AsSbSTe2, free-standing 2D crystal | AM05 | hole effective mass (harmonic mean over directions) 0.554 mₑ
rhombohedral lead niobate (space group R3, rhombohedral), +1.5% biaxial strain in the (0001) plane, other dimensions held | GLLB-SC | hole effective mass (harmonic mean over directions) 2.850 mₑ
InAlSb2 (space group P-4m2), +2.4% uniaxial strain along [001] | DFT-r2SCAN | hole effective mass (harmonic mean over directions) 0.114 mₑ | total energy per atom referenced to zero strain 2.884 meV atom⁻¹ | uniaxial stress (+ tensile, − compressive) 1.229 GPa
trigonal Ge3SSeTe (space group P3m1, trigonal) | DFT-PBEsol | hole effective mass (harmonic mean over directions) 0.140 mₑ | modulus of rigidity (Hill average) 29.45 GPa | Young's modulus (Voigt–Reuss–Hill average) 73.54 GPa | stiffness matrix element C11 114.7 GPa | stiffness matrix element C12 27.33 GPa
monoclinic Mg2Zn5O7 (space group Cm, monoclinic), -2.4% biaxial strain in the (001) plane | DFT-PBEsol | hole effective mass (harmonic mean over directions) 0.668 mₑ | total energy per atom referenced to zero strain 9.591 meV atom⁻¹ | mean in-plane stress σ_∥ (positive = tensile) -5.155 GPa
orthorhombic LiAlTi2O6 (space group Pmm2, orthorhombic), at 3 GPa | DFT-PBE (remark: doubtful) | hole effective mass (harmonic mean over directions) 2.340 mₑ
orthorhombic Zr3SiO8 (space group Immm, orthorhombic), on the lattice of Sn3SiO8 | SCAN | hole effective mass (harmonic mean over directions) 1.676 mₑ
monoclinic GeSiO4 (space group P21, monoclinic), +1.5% biaxial strain in the (001) plane | DFT-PBEsol | hole effective mass (harmonic mean over directions) 2.743 mₑ | total energy per atom referenced to zero strain 0.612 meV atom⁻¹ | mean in-plane stress σ_∥ (positive = tensile) 0.692 GPa
YSc3GaN5 (space group R3m) | DFT-PBE | hole effective mass (harmonic mean over directions) 0.580 mₑ | modulus of rigidity (Hill average) 101.6 GPa | Young's modulus (Voigt–Reuss–Hill average) 258.1 GPa | stiffness matrix element C11 353.5 GPa | stiffness matrix element C12 121.1 GPa
orthorhombic BaSrHf2O6 (space group Imm2, orthorhombic) | DFT-PBE (remark: doubtful) | hole effective mass (harmonic mean over directions) 2.109 mₑ
TaNbSe2S2I4, free-standing 2D crystal, +0.75% uniaxial strain in its plane, at right angles to a shortest lattice vector | DFT-PBE (remark: doubtful) | hole effective mass (harmonic mean over directions) 1.448 mₑ
tetragonal Hf3GeO8 (space group P-42m, tetragonal), on the lattice of Hf3ZrO8 | DFT-PBE (remark: doubtful) | hole effective mass (harmonic mean over directions) 3.106 mₑ